First-principles data

Gd2O2(SO4) (C2/c) | r2SCAN | mean spins with what they induce (Gd) 7 μB
AcAlRuO6 (P-31c) | r2SCAN | mean spins with what they induce (Ru) 1.92 μB
Bi6MnTe10 (R-3m) | r2SCAN+rVV10 | mean spins with what they induce (Mn) 5 μB
Ca3V2Cu2P4 (P-3m1) | r2SCAN (remark: With all its spins parallel, the crystal lies 95 meV per spin above this order in r2SCAN, which is far less than in the model. So its spins don't follow the model, and none of these values can be relied on) | mean spins with what they induce (V) 1.74 μB
Tl2TcCl6 (Fm-3m) | r2SCAN+rVV10 | mean spins with what they induce (Tc) 3 μB
Ag4BiF10 (I4/m) | r2SCAN | mean spins with what they induce (Ag) 0.75 μB
MgInCrS4 (Imma) | r2SCAN | mean spins with what they induce (Cr) 3 μB
FeAl2TeO8 (Cmmm) | r2SCAN+U | mean spins with what they induce (Fe) 2 μB
MnInF5 (Immm) | r2SCAN+U | mean spins with what they induce (Mn) 5 μB
Cs2RhBr2Cl4 (I4/mmm) | r2SCAN | mean spins with what they induce (Rh) 1 μB
LaNiO2 (P4/mmm) | r2SCAN | mean spins with what they induce (Ni) 0.89 μB
LaCoP (I4_1md) | r2SCAN | mean spins with what they induce (Co) 1.01 μB
Zr4MnRu3 (P4/mmm) | r2SCAN | mean spins with what they induce (Mn) 2.03 μB
Ag2RuF6 (P4/mnc) | r2SCAN | mean spins with what they induce (Ru) 2 μB
Cs4IrO6 (R-3c) | r2SCAN | mean spins with what they induce (Ir) 0.99 μB
CaWF5 (C2/c) | r2SCAN+U | mean spins with what they induce (W) 3 μB